DFT results

SiMe4 adsorbed on Ru(0001), with a full layer of H in fcc hollows, molecular adsorption, coverage 0.99 nm⁻² by vdW-DF2 (remark: not checked against measurements) => adsorption energy (negative if bound) -0.35 eV